Computed values

crystal  case  theory  remark  result
C on Ga's site with added H near the interface of Si3N4 on the polar faces of GaN  3.7 Å from the Si3N4/Ga-face GaN(0001) interface (interface 1), on the GaN side  HSE06  one site in one model; a metastable level; the passivant doesn't stay bonded at the defect; this method missed its lab check  ε(+2/+1) − E_VBM, GaN 2.20 eV; ε(+1/0) − E_VBM, GaN 1.82 eV
interface-adjacent O interstitial in the Al2O3/GaN(0001) heterostructure  5.4 Å into the GaN from interface 2, the N face, (000-1), of GaN against Al2O3, bonded to 4 Ga at charge +2, bonded to 2 Ga + 1 N at charge 0  HISS  one site in one model; includes a wider rearrangement of the stack; the defect moves or rebonds away from this site; the same calculation in HSE06 missed its lab check  ε(+2/+1) − E_VBM, GaN 1.75 eV; ε(+1/0) − E_VBM, GaN 2.10 eV
an O vacancy near the interface of Al2SiO5 on GaN(0001)  2.6 Å into the amorphous Al2SiO5 from interface 1, the Ga face, (0001), of GaN against Al2SiO5, at a site bonded to 2 Si  HISS  one site in one model; a nearby site is lower; a lower state of another sort isn't counted; includes a wider rearrangement of the stack; not converged with the cell's size; a lower structure may be missing; the same calculation in HSE06 missed its lab check  ε(+2/0) − E_VBM, GaN 2.82 eV
interface-adjacent H interstitial in the SiO2/GaN(1-100) heterostructure  site in a-SiO2 at 1.9 Å from interface no. 2, bound to 1 O in the +1 state and to 1 Si in the -1 state  r²SCAN  one site in one model; one charge is only metastable; its depth differs with its charge; the same calculation in HSE06 missed its lab check  ε(+1/-1) − E_VBM, GaN 2.46 eV